compound & space group & method & calculated band gap [eV] \\
\hline
ordered W$_{0.75}$Mo$_{0.25}$O$_3$ & No. 47 & LDA & 0.29 \\